Relaxed structures from a DFT study of interstitial Ag near the interface of amorphous HfO2 on amorphous InGaZn4O7

They can include metastable forms and reference structures, such as a clean host or a free molecule. Learned potentials proposed many of the starting structures, and made any amorphous part.

A periodic cell (AgGa11Hf40In11O157Zn44, charge +2, net moment 1 μB), relaxed in r2SCAN:
264
Lattice="11 0 0 0 11 0 0 0 26.5684" pbc="T T T"
O 7.584 8.763 0.038
O 4.655 8.546 0.168
O 2.982 6.593 0.557
In 1.529 2.705 0.749
O 10.748 6.982 0.66
Ag 6.761 7.053 0.961
Zn 9.19 5.557 1.052
O 9.861 9.55 1.085
Zn 0.188 10.917 1.068
Zn 6.144 1.648 1.248
O 1.971 10.087 1.206
Zn 2.967 8.478 1.315
O 1.399 4.649 1.437
O 5.892 5.155 1.488
In 7.954 10.347 1.542
O 5.43 10.739 1.458
Zn 3.495 0.197 1.801
O 10.973 1.705 1.977
Zn 4.252 6.071 1.954
O 7.947 1.327 2.252
O 2.723 1.938 2.336
Zn 10.187 8.046 2.336
O 8.894 4.146 2.444
O 8.536 6.902 2.414
Ga 9.362 2.352 2.68
Zn 6.825 4.112 2.817
O 4.119 7.84 2.896
O 5.625 2.558 2.968
Zn 5.354 9.285 2.969
Zn 1.43 5.262 3.207
O 7.175 9.67 3.393
Zn 1.062 1.891 3.633
O 3.467 5.428 3.65
In 3.708 3.278 3.698
O 0.113 6.62 3.683
O 4.078 10.701 3.834
O 10.271 9.234 4.027
Zn 5.615 0.91 4.21
In 8.946 5.799 4.162
O 1.649 3.602 4.346
O 9.938 1.963 4.461
O 7.076 4.838 4.614
Zn 10.184 0.055 4.724
Ga 3.57 7.078 4.676
O 2.225 8.493 4.707
Ga 0.451 8.029 4.845
Zn 8.231 8.994 4.812
O 1.348 0.446 5.054
Ga 2.835 10.205 5.081
O 4.646 2.368 5.34
Zn 6.214 3.455 5.633
O 8.22 7.259 5.648
O 5.066 7.527 5.645
O 10.004 5.043 5.817
Zn 1.019 4.739 5.86
O 6.101 0.046 6.056
Zn 9.527 3.147 6.068
Zn 6.482 6.247 6.123
O 8.904 10.449 6.1
O 2.368 6.142 6.23
Ga 1.174 1.476 6.629
O 0.055 7.936 6.62
O 7.751 2.529 6.716
Zn 5.435 9.16 6.651
Zn 4.591 1.154 6.845
O 3.563 9.987 6.789
Ga 7.679 0.622 6.891
O 0.422 3.112 6.887
O 5.387 4.723 6.963
In 9.435 6.629 7.35
Zn 10.266 9.641 7.422
O 2.756 1.327 7.531
Zn 3.667 5.343 7.512
O 0.031 0.438 7.649
Zn 1.786 7.518 7.718
O 7.673 5.58 8.015
O 6.335 8.455 8.263
O 5.243 2.059 8.477
In 6.578 3.71 8.466
Ga 2.662 10.565 8.46
O 7.652 0.332 8.692
Zn 0.643 3.947 8.707
O 10.781 5.69 8.701
O 9.398 8.453 8.735
O 1.411 9.204 8.693
O 3.415 6.963 8.841
O 2.603 4.226 8.891
Zn 3.31 2.43 9.218
Ga 0.218 0.995 9.418
Zn 4.636 8.411 9.359
In 6.763 6.504 9.634
O 4.176 10.3 9.586
Zn 5.714 0.628 9.674
O 10.679 2.672 9.802
In 7.709 9.415 9.76
O 1.992 0.784 9.888
O 5.353 4.947 10.04
In 10.97 9.027 10.33
O 10.058 10.94 10.331
Zn 8.273 1.394 10.41
O 7.377 3.165 10.419
In 3.292 5.557 10.472
Ga 10.326 5.972 10.456
O 6.042 8.059 10.793
O 8.474 6.164 10.872
O 4.087 2.121 11.016
O 0.603 7.175 10.99
O 6.914 0.026 11.08
Zn 5.578 3.387 11.377
O 8.945 8.912 11.476
In 3.301 10.994 11.53
Zn 8.451 4.314 11.64
O 10.452 4.602 11.708
Zn 10.788 2.665 11.771
O 1.549 9.799 11.902
O 2.305 4.602 12.089
O 3.718 6.928 12.079
Zn 2.066 7.97 12.178
Zn 9.405 10.668 12.239
O 9.095 1.636 12.279
Zn 2.752 2.67 12.407
Zn 8.327 7.437 12.548
Ga 5.181 7.975 12.538
O 4.711 9.759 12.571
Zn 6.381 10.794 12.936
O 1.013 1.839 12.98
Zn 0.579 5.437 13.099
O 5.143 4.022 13.172
O 3.707 0.955 13.438
O 6.557 7.048 13.375
O 8.19 4.122 13.557
Zn 3.489 5.109 13.631
Zn 1.023 10.886 13.706
O 6.544 1.624 13.775
O 1.377 7.121 13.762
Ga 8.273 2.288 13.854
Zn 6.488 5.111 13.947
O 9.546 6.678 13.88
O 10.196 9.987 13.868
Zn 10.742 8.138 14.331
O 7.154 9.596 14.282
O 2.95 3.204 14.418
O 10.927 4.274 14.647
Zn 4.073 10.265 14.592
Hf 4.808 2.227 14.681
O 4.518 8.214 14.718
O 2.174 9.729 14.865
Hf 1.132 2.694 15.007
O 9.303 1.527 15.177
Hf 9.269 5.271 15.339
O 3.096 5.759 15.433
Hf 2.573 7.718 15.402
Hf 8.735 10.326 15.376
Hf 6.491 7.847 15.522
O 0.979 0.856 15.624
O 7.244 5.899 15.596
O 4.766 0.668 16.009
O 5.104 3.758 16.033
O 8.459 8.345 16.112
O 8.191 3.768 16.235
O 0.636 7.932 16.154
O 7.536 0.447 16.57
O 10.251 9.992 16.622
O 1.831 3.29 16.837
Hf 1.306 10.256 16.87
O 5.356 6.538 17.017
O 5.872 9.07 17.037
Hf 3.376 4.618 17.102
O 9.795 6.018 17.139
Hf 8.735 2.064 17.21
O 2.885 8.743 17.179
Hf 6.574 4.693 17.357
Hf 10.076 8.029 17.456
Hf 5.831 0.036 17.673
O 1.929 0.65 18.128
O 10.251 3.485 18.062
Hf 4.442 7.89 18.197
O 10.115 0.999 18.321
O 7.23 2.819 18.319
O 2.953 6.184 18.332
Hf 0.886 2.257 18.549
O 4.86 4.228 18.491
O 0.327 9.357 18.668
O 7.659 5.794 18.756
O 8.739 8.634 18.929
O 7.452 0.21 19.047
O 4.662 9.858 18.963
O 5.077 1.45 19.226
Hf 9.551 5.072 19.178
O 2.279 3.75 19.262
O 0.28 6.791 19.362
Hf 9.336 10.572 19.6
O 5.569 7.335 19.842
Hf 4.152 3.175 20.068
Hf 1.839 5.64 20.084
Hf 7.621 7.582 20.232
Hf 7.181 1.932 20.293
O 8.637 3.584 20.376
Hf 1.023 8.727 20.402
O 0.561 1.925 20.547
O 2.717 7.515 20.631
Hf 4.328 10.927 20.577
O 2.368 10.236 20.743
O 10.91 4.619 20.78
O 8.949 1.083 20.873
O 9.002 6.369 20.878
O 5.888 3.403 21.062
O 10.821 10.278 21.107
O 3.29 1.633 21.172
O 3.536 4.921 21.256
O 8.307 9.429 21.336
O 6.145 0.471 21.46
Hf 9.969 2.706 21.601
Hf 4.637 7.294 21.698
O 4.798 9.345 21.791
Hf 1.545 0.715 21.922
O 6.72 7.755 22.134
O 10.888 7.911 22.122
Hf 10.206 5.842 22.414
O 1.381 5.88 22.364
Hf 6.656 9.896 22.609
O 7.836 2.483 22.674
O 1.581 3.057 22.878
Hf 6.472 4.002 22.918
O 5.484 5.837 22.964
Hf 9.952 9.8 22.967
O 10.766 1.09 23.055
Hf 2.848 4.478 23.15
O 8.106 5.409 23.194
O 1.296 9.722 23.177
O 10.219 3.95 23.287
O 3.498 7.582 23.346
Hf 1.471 7.664 23.531
O 4.548 3.332 23.554
O 8.277 10.791 23.609
O 2.509 0.798 23.796
O 8.723 8.164 23.955
Hf 7.085 6.925 24.079
O 5.737 0.546 24.256
O 5.889 8.743 24.376
Hf 0.407 2.507 24.533
Hf 7.769 1.498 24.575
O 10.988 6.715 24.597
Hf 4.066 1.787 24.838
O 2.575 5.715 24.771
O 6.994 3.501 24.903
Zn 9.006 4.316 24.946
O 10.645 9.599 24.987
Hf 1.803 10.404 25.141
O 9.437 2.272 25.221
Hf 4.012 7.257 25.333
O 2.411 2.941 25.41
O 2.155 8.389 25.379
O 5.718 6.162 25.536
O 8.53 6.114 25.83
Hf 9.586 8.133 25.843
O 0.105 4.133 25.85
Hf 5.67 10.145 25.909
O 3.724 10.959 25.856
O 0.799 0.972 26.025
Zn 5.779 4.274 26.245
O 7.281 0.441 26.328
Hf 1.149 5.804 26.303
O 4.979 2.515 26.509

A periodic cell (AgGa11Hf40In11O157Zn44, charge +2, net moment 1 μB), relaxed in r2SCAN:
264
Lattice="11 0 0 0 11 0 0 0 26.5684" pbc="T T T"
O 7.55 8.948 0.055
O 4.682 8.548 0.199
O 2.946 6.603 0.567
In 1.555 2.7 0.743
O 10.717 7.047 0.659
Ag 6.708 7.239 0.916
Zn 9.132 5.642 1.061
O 9.81 9.631 1.121
Zn 0.192 10.942 1.074
O 1.957 10.071 1.243
Zn 6.044 1.735 1.256
Zn 2.94 8.459 1.347
O 1.363 4.639 1.427
O 5.942 5.345 1.386
O 5.424 10.767 1.483
In 7.921 10.483 1.569
Zn 3.478 0.162 1.866
Zn 4.227 6.019 1.944
O 10.949 1.736 1.97
O 2.707 1.901 2.337
Zn 10.155 8.092 2.33
O 7.877 1.402 2.38
O 8.923 4.205 2.437
O 8.505 6.967 2.448
Ga 9.351 2.399 2.699
O 5.549 2.945 2.682
Zn 6.851 4.316 2.753
O 4.135 7.786 2.886
Zn 5.334 9.223 2.879
Zn 1.462 5.205 3.219
O 7.061 9.886 3.54
Zn 1.062 1.878 3.625
O 3.467 5.392 3.643
In 3.778 3.205 3.69
O 0.12 6.568 3.678
O 4.079 10.611 3.856
O 10.25 9.21 4.033
In 9.012 5.814 4.162
Zn 5.863 0.442 4.297
O 1.74 3.539 4.388
O 9.976 1.968 4.462
O 7.146 4.852 4.614
O 2.213 8.427 4.632
Zn 10.215 0.047 4.731
Ga 3.576 7.023 4.676
Ga 0.443 7.989 4.827
Zn 8.219 9.005 4.838
O 1.349 0.394 5.037
O 4.974 2.102 5.098
Ga 2.824 10.124 5.087
Zn 6.353 3.373 5.526
O 8.252 7.265 5.639
O 5.078 7.442 5.66
O 10.042 5.021 5.833
Zn 1.056 4.715 5.872
Zn 9.573 3.123 6.086
Zn 6.509 6.172 6.111
O 8.94 10.443 6.108
O 2.405 6.122 6.227
O 6.112 10.89 6.261
Ga 1.22 1.442 6.607
O 0.09 7.917 6.613
O 7.798 2.473 6.724
Zn 5.391 9.043 6.729
Zn 4.686 1.22 6.793
O 3.46 9.755 6.804
O 0.471 3.077 6.89
O 5.369 4.569 6.868
Ga 7.723 0.572 6.953
In 9.447 6.618 7.348
O 2.849 1.259 7.429
Zn 10.316 9.612 7.427
Zn 3.711 5.309 7.497
O 0.081 0.413 7.641
Zn 1.885 7.572 7.655
O 7.628 5.577 7.951
O 6.355 8.383 8.32
In 6.582 3.692 8.432
Ga 2.69 10.524 8.429
O 5.267 2.032 8.478
O 7.714 0.312 8.748
Zn 0.655 3.926 8.708
O 10.728 5.627 8.708
O 9.411 8.436 8.732
O 1.419 9.181 8.713
O 3.454 6.94 8.828
O 2.62 4.195 8.869
Zn 3.328 2.397 9.192
Ga 0.241 0.975 9.411
Zn 4.642 8.387 9.428
In 6.754 6.495 9.615
O 4.194 10.278 9.576
Zn 5.728 0.606 9.682
O 2.036 0.791 9.821
O 10.694 2.647 9.799
In 7.722 9.386 9.789
O 5.349 4.93 9.998
In 10.982 8.997 10.329
Zn 8.273 1.392 10.426
O 7.376 3.163 10.403
O 10.109 10.918 10.35
In 3.288 5.539 10.455
Ga 10.316 5.951 10.456
O 6.053 8.033 10.837
O 8.46 6.154 10.857
O 4.098 2.109 11.004
O 0.607 7.142 10.99
O 6.915 0.009 11.097
Zn 5.579 3.387 11.359
O 8.962 8.895 11.484
In 3.311 10.993 11.514
Zn 8.437 4.307 11.637
O 10.438 4.587 11.712
Zn 10.786 2.655 11.764
O 1.567 9.795 11.888
O 2.299 4.591 12.071
O 3.718 6.912 12.072
Zn 2.071 7.963 12.171
Zn 9.421 10.659 12.237
O 9.093 1.629 12.278
Zn 2.757 2.664 12.395
Zn 8.312 7.421 12.543
Ga 5.17 7.966 12.568
O 4.704 9.755 12.571
Zn 6.375 10.789 12.946
O 1.018 1.827 12.966
Zn 0.569 5.439 13.089
O 5.139 4.022 13.155
O 3.707 0.958 13.428
O 6.556 7.039 13.394
O 8.18 4.118 13.553
Zn 3.481 5.111 13.616
Zn 1.027 10.881 13.695
O 6.54 1.623 13.776
O 1.372 7.122 13.755
Ga 8.27 2.285 13.853
O 9.542 6.672 13.873
O 10.198 9.984 13.87
Zn 6.479 5.102 13.955
Zn 10.734 8.133 14.329
O 7.155 9.591 14.284
O 2.946 3.208 14.403
O 10.922 4.27 14.638
Zn 4.066 10.268 14.584
Hf 4.802 2.232 14.673
O 4.514 8.209 14.703
O 2.17 9.727 14.856
Hf 1.129 2.692 14.991
O 9.302 1.526 15.175
Hf 9.266 5.267 15.334
O 3.088 5.758 15.424
Hf 2.566 7.717 15.395
Hf 8.735 10.324 15.378
Hf 6.495 7.846 15.523
O 0.978 0.856 15.616
O 7.244 5.897 15.6
O 4.756 0.673 16.001
O 5.095 3.765 16.025
O 8.458 8.344 16.117
O 8.182 3.766 16.224
O 0.632 7.928 16.15
O 7.529 0.449 16.564
O 10.251 9.989 16.624
O 1.821 3.293 16.82
Hf 1.304 10.262 16.866
O 5.349 6.549 17.006
O 5.863 9.08 17.028
Hf 3.362 4.625 17.098
O 9.79 6.019 17.13
Hf 8.725 2.068 17.204
O 2.882 8.754 17.166
Hf 6.567 4.701 17.353
Hf 10.084 8.028 17.464
Hf 5.821 0.047 17.667
O 1.922 0.659 18.122
O 10.235 3.493 18.059
Hf 4.439 7.905 18.182
O 10.109 1.005 18.31
O 7.22 2.832 18.311
O 2.941 6.198 18.325
Hf 0.875 2.268 18.534
O 4.85 4.244 18.485
O 7.649 5.812 18.744
O 0.333 9.361 18.668
O 8.737 8.654 18.929
O 7.443 0.227 19.04
O 4.653 9.871 18.958
O 5.063 1.464 19.212
O 2.265 3.768 19.233
Hf 9.54 5.09 19.167
O 0.251 6.795 19.339
Hf 9.326 10.591 19.6
O 5.565 7.366 19.831
Hf 4.134 3.193 20.063
Hf 1.821 5.649 20.073
Hf 7.612 7.613 20.229
Hf 7.168 1.954 20.281
O 8.619 3.609 20.372
Hf 1.013 8.749 20.41
O 0.547 1.944 20.532
O 2.699 7.525 20.632
Hf 4.313 10.949 20.567
O 2.356 10.254 20.738
O 10.896 4.637 20.771
O 8.936 1.109 20.865
O 8.978 6.386 20.875
O 5.869 3.408 21.056
O 10.816 10.306 21.105
O 3.275 1.651 21.162
O 3.487 4.905 21.253
O 8.316 9.472 21.343
O 6.13 0.499 21.447
Hf 9.956 2.73 21.59
Hf 4.621 7.345 21.678
O 4.769 9.387 21.812
Hf 1.526 0.738 21.91
O 6.711 7.836 22.125
O 10.872 7.926 22.119
O 1.356 5.893 22.365
Hf 10.184 5.863 22.408
Hf 6.645 9.949 22.62
O 7.829 2.514 22.669
O 5.547 5.857 22.806
O 1.556 3.059 22.856
Hf 6.459 4.03 22.903
Hf 9.934 9.836 22.964
O 10.752 1.101 23.053
Hf 2.802 4.491 23.154
O 8.135 5.449 23.224
O 1.281 9.724 23.173
O 10.207 3.962 23.277
O 3.5 7.538 23.355
O 4.537 3.38 23.548
Hf 1.456 7.667 23.534
O 8.263 10.832 23.628
O 2.495 0.806 23.777
Hf 7.049 6.963 24.033
O 8.695 8.221 23.967
O 5.726 0.578 24.244
O 5.889 8.797 24.385
Hf 0.374 2.534 24.529
Hf 7.756 1.553 24.58
O 10.953 6.761 24.601
Hf 4.047 1.809 24.802
O 2.509 5.742 24.779
O 7.009 3.555 24.901
Zn 8.995 4.374 24.95
O 10.631 9.651 25.001
Hf 1.791 10.425 25.125
O 9.434 2.272 25.231
O 2.363 2.98 25.37
O 5.637 6.147 25.38
Hf 3.969 7.267 25.359
O 2.15 8.423 25.372
O 0.029 4.187 25.822
Hf 9.542 8.209 25.847
O 3.715 10.976 25.85
O 8.456 6.224 25.86
Hf 5.669 10.193 25.912
O 0.81 0.995 26.036
Zn 5.756 4.324 26.222
Hf 1.091 5.824 26.309
O 7.209 0.591 26.37
O 4.919 2.582 26.439

A periodic cell (AgGa11Hf40In11O157Zn44, charge +3), relaxed in r2SCAN:
264
Lattice="11 0 0 0 11 0 0 0 26.5684" pbc="T T T"
O 4.336 8.661 0.022
O 2.919 6.507 0.57
O 10.957 7.041 0.61
In 1.46 2.517 0.838
O 9.661 9.461 0.941
Zn 9.355 4.797 0.954
Ag 7.004 6.847 1.044
O 6.712 8.835 0.969
Zn 6.14 1.679 1.113
O 7.38 4.843 1.059
Zn 0.071 10.784 1.067
O 1.871 10.008 1.217
O 1.363 4.496 1.409
Zn 2.833 8.378 1.372
O 5.258 10.931 1.509
In 7.932 10.45 1.664
Zn 3.355 0.068 2.016
Zn 4.011 5.882 2.042
O 10.829 1.517 2.072
O 4.893 4.171 2.245
Zn 10.063 7.931 2.201
O 7.723 1.56 2.331
O 2.648 1.853 2.429
O 8.32 7.059 2.577
Zn 5.471 9.07 2.598
O 9.507 4.153 2.765
Zn 6.665 4.456 2.791
O 4.148 7.729 2.817
Ga 9.309 2.331 2.876
Zn 1.129 5.107 3.202
O 10.946 6.602 3.624
O 7.021 9.946 3.583
Zn 0.997 1.761 3.687
In 3.59 3.354 3.67
O 3.045 5.516 3.747
O 10.123 9.196 3.932
O 3.957 10.538 3.899
In 8.988 5.745 4.185
Zn 5.721 0.287 4.285
O 1.569 3.479 4.409
O 2.099 8.413 4.549
O 9.851 1.843 4.6
O 7.125 4.769 4.562
Ga 3.472 7.076 4.665
O 4.986 2.176 4.811
Ga 0.32 8.011 4.774
Zn 8.146 8.923 4.803
Zn 10.131 10.944 4.796
O 1.236 0.309 5.075
Ga 2.722 10.068 5.132
Zn 6.344 3.342 5.564
O 8.172 7.196 5.636
O 4.996 7.427 5.646
Zn 1.028 4.716 5.929
O 10.008 5.007 5.892
Zn 6.444 6.182 6.141
O 8.819 10.352 6.137
Zn 9.549 3.106 6.159
O 2.308 6.145 6.337
O 5.969 10.936 6.272
Ga 1.152 1.416 6.615
Zn 4.633 1.381 6.65
O 10.996 7.957 6.565
O 7.738 2.456 6.739
Zn 5.301 9.031 6.738
O 5.324 4.559 6.835
O 3.317 9.577 6.832
Ga 7.634 0.542 6.934
O 0.447 3.061 6.936
O 2.834 1.19 7.317
In 9.418 6.61 7.357
Zn 3.675 5.335 7.511
Zn 10.239 9.606 7.45
O 10.997 0.411 7.647
Zn 1.873 7.625 7.64
O 7.58 5.569 7.952
O 6.318 8.384 8.302
O 5.204 2.054 8.412
In 6.538 3.7 8.449
Ga 2.663 10.503 8.418
O 7.652 0.305 8.733
Zn 0.646 3.939 8.742
O 10.697 5.629 8.728
O 1.363 9.182 8.73
O 9.367 8.411 8.759
O 2.611 4.185 8.882
O 3.451 6.944 8.865
Zn 3.304 2.387 9.182
Ga 0.215 0.982 9.408
Zn 4.63 8.388 9.437
Zn 5.716 0.602 9.598
In 6.746 6.499 9.628
O 4.178 10.283 9.556
O 2.029 0.811 9.758
O 10.688 2.652 9.827
In 7.689 9.389 9.802
O 5.346 4.923 10.003
In 10.949 8.995 10.341
O 10.084 10.923 10.347
Zn 8.257 1.386 10.433
O 7.366 3.156 10.404
In 3.289 5.538 10.464
Ga 10.304 5.958 10.475
O 6.059 8.05 10.837
O 8.446 6.149 10.875
O 4.09 2.106 10.998
O 0.584 7.155 11.032
O 6.879 0.032 11.077
Zn 5.581 3.374 11.37
In 3.337 0.013 11.504
O 8.945 8.912 11.5
Zn 8.441 4.295 11.64
O 10.441 4.594 11.729
Zn 10.802 2.664 11.787
O 1.592 9.827 11.886
O 2.31 4.601 12.086
O 3.734 6.915 12.092
Zn 2.091 7.989 12.158
Zn 9.432 10.673 12.241
O 9.101 1.638 12.281
Zn 2.781 2.68 12.415
Zn 8.326 7.421 12.55
Ga 5.183 7.98 12.574
O 4.711 9.767 12.573
Zn 6.388 10.803 12.933
O 1.04 1.856 13.002
Zn 0.588 5.468 13.084
O 5.163 4.031 13.159
O 3.739 0.984 13.438
O 6.567 7.047 13.402
O 8.209 4.13 13.569
Zn 3.513 5.149 13.608
Zn 1.059 10.916 13.702
O 6.565 1.633 13.781
O 1.412 7.149 13.756
Ga 8.292 2.297 13.858
O 9.576 6.687 13.872
O 10.238 10.009 13.864
Zn 6.505 5.107 13.968
Zn 10.768 8.155 14.306
O 7.174 9.611 14.278
O 2.994 3.24 14.423
Zn 4.1 10.295 14.588
Hf 4.838 2.247 14.683
O 10.968 4.3 14.656
O 4.545 8.241 14.715
O 2.201 9.775 14.882
Hf 1.181 2.736 15.018
O 9.32 1.535 15.178
Hf 9.304 5.284 15.336
O 3.141 5.796 15.431
Hf 2.599 7.75 15.393
Hf 8.762 10.354 15.356
Hf 6.529 7.86 15.512
O 7.283 5.91 15.61
O 0.998 0.913 15.663
O 4.797 0.694 16.022
O 5.163 3.789 16.035
O 0.664 7.962 16.136
O 8.492 8.359 16.087
O 8.239 3.78 16.251
O 7.567 0.46 16.574
O 10.267 10.022 16.611
O 1.905 3.346 16.858
Hf 1.331 10.283 16.867
O 5.386 6.539 17.025
O 5.911 9.084 17.03
Hf 3.453 4.673 17.095
O 9.833 6.034 17.141
Hf 8.773 2.072 17.219
O 2.919 8.75 17.19
Hf 6.628 4.7 17.364
Hf 10.097 8.054 17.42
Hf 5.872 0.051 17.668
O 1.993 0.661 18.127
O 10.304 3.502 18.075
Hf 4.492 7.91 18.194
O 10.177 1.018 18.308
O 7.285 2.85 18.345
O 3.017 6.206 18.376
Hf 0.96 2.277 18.519
O 4.915 4.236 18.506
O 0.351 9.362 18.637
O 7.709 5.826 18.773
O 8.767 8.643 18.904
O 7.507 0.255 19.045
O 4.747 9.863 18.982
Hf 9.617 5.09 19.175
O 5.133 1.468 19.26
O 2.339 3.747 19.332
O 0.352 6.793 19.373
Hf 9.385 10.587 19.562
O 5.587 7.326 19.864
Hf 4.221 3.185 20.08
Hf 1.897 5.656 20.101
Hf 7.659 7.556 20.187
Hf 7.241 1.955 20.325
O 8.686 3.606 20.396
Hf 1.085 8.74 20.365
O 0.636 1.915 20.515
Hf 4.407 10.923 20.598
O 2.75 7.529 20.741
O 2.44 10.26 20.688
O 10.959 4.624 20.773
O 9.015 1.101 20.871
O 9.047 6.378 20.899
O 5.938 3.444 21.11
O 10.89 10.29 21.054
O 3.391 1.626 21.245
O 3.653 4.987 21.301
O 8.356 9.441 21.285
O 6.216 0.466 21.494
Hf 10.065 2.728 21.552
Hf 4.711 7.267 21.745
O 4.852 9.33 21.826
Hf 1.62 0.719 21.884
O 6.776 7.721 22.113
O 10.989 7.933 22.071
O 1.429 5.859 22.339
Hf 10.255 5.873 22.426
Hf 6.753 9.841 22.561
O 7.838 2.504 22.71
O 1.611 3.037 22.801
Hf 9.985 9.839 22.884
O 10.803 1.06 22.977
Hf 6.482 4.035 22.978
Hf 2.836 4.469 23.122
O 1.488 9.736 23.128
O 5.562 5.904 23.243
O 10.333 3.912 23.29
O 8.213 5.413 23.31
O 3.619 7.616 23.428
Hf 1.601 7.686 23.438
O 4.549 3.374 23.614
O 8.288 10.814 23.562
O 8.887 8.225 23.767
O 2.315 0.951 23.913
Hf 7.218 7.036 24.153
O 5.674 0.691 24.394
Hf 0.428 2.349 24.452
O 0.032 6.677 24.486
O 6.165 8.861 24.484
Hf 7.747 1.452 24.559
O 2.549 5.691 24.747
Zn 9.001 4.161 24.791
Hf 4.006 1.841 24.883
O 7.051 3.497 24.935
O 10.701 9.741 24.869
O 9.492 2.123 25.148
Hf 1.788 10.362 25.161
O 2.031 8.313 25.347
Hf 3.978 7.153 25.412
O 2.169 3.108 25.475
Hf 9.932 8.038 25.649
O 8.413 6.778 25.791
O 3.643 0.039 25.852
O 5.773 6.255 25.925
Hf 5.542 10.175 25.998
O 0.77 0.928 26.101
O 10.516 4.378 26.076
Zn 5.902 4.267 26.333
Hf 1.137 5.666 26.3
O 7.282 0.379 26.391
O 4.934 2.597 26.519
